formula & space group & functional & result \\
\hline
PtY2Si & #11 & r2SCAN & absorptive part of the interband relative permittivity at 3 eV 7.6; absorptive part of the interband relative permittivity at 5 eV 8.6 \\
PdNi4Mo & #216 & r2SCAN & absorptive part of the interband relative permittivity at 0.5 eV 89; absorptive part of the interband relative permittivity at 0.75 eV 95; absorptive part of the interband relative permittivity at 1 eV 84; absorptive part of the interband relative permittivity at 1.25 eV 66; absorptive part of the interband relative permittivity at 1.5 eV 51; absorptive part of the interband relative permittivity at 2 eV 37 \\
Sn2PtSrGe & #107 & r2SCAN & absorptive part of the interband relative permittivity at 0.5 eV 48; absorptive part of the interband relative permittivity at 0.75 eV 50; absorptive part of the interband relative permittivity at 1 eV 38; absorptive part of the interband relative permittivity at 1.25 eV 25; absorptive part of the interband relative permittivity at 1.5 eV 18; absorptive part of the interband relative permittivity at 2 eV 23 \\
NbCo2Rh & P4/mmm & r2SCAN & absorptive part of the interband relative permittivity at 3 eV 31; absorptive part of the interband relative permittivity at 5 eV 8.8 \\
Pd8Cu2Si & C2/m & r2SCAN & absorptive part of the interband relative permittivity at 0.5 eV 77; absorptive part of the interband relative permittivity at 0.75 eV 55; absorptive part of the interband relative permittivity at 1 eV 41; absorptive part of the interband relative permittivity at 1.25 eV 35; absorptive part of the interband relative permittivity at 1.5 eV 29; absorptive part of the interband relative permittivity at 2 eV 21 \\
RuCrTaTi & #99 & r2SCAN & absorptive part of the interband relative permittivity at 3 eV 27; absorptive part of the interband relative permittivity at 5 eV 15 \\
IrYCaGe2 & #12 & r2SCAN & absorptive part of the interband relative permittivity at 0.5 eV 36; absorptive part of the interband relative permittivity at 0.75 eV 25; absorptive part of the interband relative permittivity at 1 eV 17; absorptive part of the interband relative permittivity at 1.25 eV 12; absorptive part of the interband relative permittivity at 1.5 eV 13; absorptive part of the interband relative permittivity at 2 eV 14 \\
LaPdCuGa2 & P4/nmm & r2SCAN & absorptive part of the interband relative permittivity at 0.5 eV 71; absorptive part of the interband relative permittivity at 0.75 eV 43; absorptive part of the interband relative permittivity at 1 eV 31; absorptive part of the interband relative permittivity at 1.25 eV 26; absorptive part of the interband relative permittivity at 1.5 eV 21; absorptive part of the interband relative permittivity at 2 eV 13 \\
Ag5BaSe4 & #71 & r²SCAN+rVV10 & absorptive part of the interband relative permittivity at 0.5 eV 15; absorptive part of the interband relative permittivity at 0.75 eV 5.7; absorptive part of the interband relative permittivity at 1 eV 3.6; absorptive part of the interband relative permittivity at 1.25 eV 3.0; absorptive part of the interband relative permittivity at 1.5 eV 2.7; absorptive part of the interband relative permittivity at 2 eV 2.3 \\
Ir3Zr2Si4 & #64 & r2SCAN & absorptive part of the interband relative permittivity at 3 eV 12; absorptive part of the interband relative permittivity at 5 eV 11 \\
Sn3PtPdRhLa3 & #174 & r2SCAN & absorptive part of the interband relative permittivity at 3 eV 14; absorptive part of the interband relative permittivity at 5 eV 8.8 \\
YbC6 & P63/mmc & r2SCAN & absorptive part of the interband relative permittivity at 0.5 eV 37; absorptive part of the interband relative permittivity at 0.75 eV 13; absorptive part of the interband relative permittivity at 1 eV 15; absorptive part of the interband relative permittivity at 1.25 eV 20; absorptive part of the interband relative permittivity at 1.5 eV 12; absorptive part of the interband relative permittivity at 2 eV 4.1 \\